DFT (PBEsol) gives BeCo3Si4 (space group No. 123) a density of 5.48 g cm⁻³, an energy relative to competing phases of 89 meV per atom and a DOS at the Fermi level of 0.54 per eV per atom.

r2SCAN meta-GGA predicts that Os4ReZr5 (space group No. 166) has a density of 13.26 g cm⁻³, an energy relative to competing phases of 0 meV per atom, an atomisation energy per atom of 7.37 eV per atom and a DOS at the Fermi level of 0.24 per eV per atom.

r2SCAN meta-GGA predicts that TiZr3Zn4N8 (space group No. 156) has a density of 6.06 g cm⁻³ and an atomisation energy per atom of 5.21 eV per atom.

r2SCAN meta-GGA predicts that Ag2CaGeTe4 (space group No. 121) has a density of 5.14 g cm⁻³, an energy relative to competing phases of 68 meV per atom and an atomisation energy per atom of 3.08 eV per atom.

r2SCAN meta-GGA gives Pb3TlCa4 (space group No. 65) a density of 7.00 g cm⁻³, an atomisation energy per atom of 2.97 eV per atom and a DOS at the Fermi level of 0.358 per eV per atom.

r2SCAN meta-GGA gives SrLaTiN3 (space group C2/c) a density of 5.27 g cm⁻³, an energy relative to competing phases of -16 meV per atom and an atomisation energy per atom of 5.73 eV per atom.

r²SCAN+rVV10 gives ThK2Cl6 (space group No. 15) a density of 3.56 g cm⁻³, an energy relative to competing phases of -43 meV per atom and an atomisation energy per atom of 4.27 eV per atom.

r2SCAN meta-GGA predicts that Ga2ZnIrRhRuGe2 (space group No. 34) has a density of 10.37 g cm⁻³, an energy relative to competing phases of 54 meV per atom, an atomisation energy per atom of 4.63 eV per atom and a DOS at the Fermi level of 0.03 per eV per atom.

r²SCAN+rVV10 predicts that half-Heusler InLiSi has a density of 4.12 g cm⁻³, an energy relative to competing phases of 180 meV per atom and an atomisation energy per atom of 3.09 eV per atom.

r²SCAN+rVV10 gives InCd2SbTe2 (space group No. 44) a density of 5.71 g cm⁻³ and an atomisation energy per atom of 2.57 eV per atom.

r2SCAN meta-GGA gives RuRe6W (space group No. 187) a density of 19.75 g cm⁻³, an energy relative to competing phases of 90 meV per atom and a DOS at the Fermi level of 0.82 per eV per atom.

r2SCAN meta-GGA gives Nb6InS8 (space group No. 147) a density of 5.60 g cm⁻³, an energy relative to competing phases of 0 meV per atom, an atomisation energy per atom of 5.51 eV per atom and a DOS at the Fermi level of 0.19 per eV per atom.

r2SCAN meta-GGA predicts that Ag2LaCaO4 (space group No. 123) has a density of 6.61 g cm⁻³, an energy relative to competing phases of 206 meV per atom, an atomisation energy per atom of 4.75 eV per atom and a DOS at the Fermi level of 0.11 per eV per atom.

r2SCAN meta-GGA gives Nb2Ta2SnTi3Al4O24 (space group No. 6) a density of 5.74 g cm⁻³ and an energy relative to competing phases of 35 meV per atom.

r²SCAN+rVV10 gives InAsSe (space group No. 62) a density of 5.56 g cm⁻³, an energy relative to competing phases of 41 meV per atom and an atomisation energy per atom of 3.22 eV per atom.

r²SCAN+U gives U3Ra2O11 (space group No. 8) a density of 7.89 g cm⁻³ and an energy relative to competing phases of 35 meV per atom.

r²SCAN+U+rVV10 predicts that CoBO3 (space group R-3c) has a density of 5.03 g cm⁻³ and an energy relative to competing phases of 29 meV per atom.

r²SCAN+rVV10 gives Si2TeS (space group Cc) a density of 3.42 g cm⁻³, an energy relative to competing phases of 75 meV per atom and an atomisation energy per atom of 4.05 eV per atom.

r2SCAN meta-GGA predicts that NaPdAl4As2 (space group R-3m) has a density of 4.03 g cm⁻³, an energy relative to competing phases of -11 meV per atom, an atomisation energy per atom of 3.80 eV per atom and a DOS at the Fermi level of 0.10 per eV per atom.

r2SCAN meta-GGA predicts that ThN2 (space group Pa-3) has a density of 9.68 g cm⁻³, an energy relative to competing phases of 367 meV per atom and an atomisation energy per atom of 6.24 eV per atom.

r2SCAN meta-GGA predicts that Pd3NaH (space group No. 38) has a density of 8.67 g cm⁻³, an energy relative to competing phases of 31 meV per atom and a DOS at the Fermi level of 0.37 per eV per atom.

r2SCAN meta-GGA predicts that Pd3CoMn4 (space group No. 229) has a density of 8.67 g cm⁻³, an energy relative to competing phases of 97 meV per atom, an atomisation energy per atom of 4.10 eV per atom and a DOS at the Fermi level of 0.28 per eV per atom.

r2SCAN meta-GGA predicts that AlCu3GeS5 (space group No. 9) has a density of 4.09 g cm⁻³, an energy relative to competing phases of 6 meV per atom and an atomisation energy per atom of 4.02 eV per atom.

r2SCAN meta-GGA gives TiAuAl (space group I4mm) a density of 9.31 g cm⁻³, an energy relative to competing phases of 94 meV per atom, an atomisation energy per atom of 4.36 eV per atom and a DOS at the Fermi level of 0.49 per eV per atom.

r²SCAN+rVV10 gives SnGeSeS (space group No. 26) a density of 5.21 g cm⁻³, an energy relative to competing phases of 41 meV per atom and an atomisation energy per atom of 3.67 eV per atom.

DFT (PBEsol) gives In2Sb3O10 (space group No. 113) a density of 6.65 g cm⁻³, an energy relative to competing phases of 34 meV per atom and a DOS at the Fermi level of 0.09 per eV per atom.

r2SCAN meta-GGA gives Ta3HoO6 (space group No. 182) a density of 10.60 g cm⁻³ and an energy relative to competing phases of 48 meV per atom.

SCAN predicts that NbSnAlO6 (space group No. 102) has a density of 5.71 g cm⁻³.

r²SCAN+rVV10 predicts that Mo16S31 (space group No. 160) has a density of 4.90 g cm⁻³, an energy relative to competing phases of 33 meV per atom and an atomisation energy per atom of 5.02 eV per atom.

r²SCAN+rVV10 predicts that Sb2S5 (space group No. 18) has a density of 3.40 g cm⁻³, an energy relative to competing phases of 68 meV per atom and an atomisation energy per atom of 3.16 eV per atom. When Sb2S5 (amorphous) is measured, the density is 4.12 g/cm³.

r²SCAN+rVV10 gives TlHg3Cd3SnAs3Se12 (space group P1) a density of 6.07 g cm⁻³, an energy relative to competing phases of 28 meV per atom and an atomisation energy per atom of 2.69 eV per atom.

r²SCAN+rVV10 predicts that La3Sb2S (space group P-3m1) has a density of 6.07 g cm⁻³, an energy relative to competing phases of 32 meV per atom, an atomisation energy per atom of 5.34 eV per atom and a DOS at the Fermi level of 0.35 per eV per atom.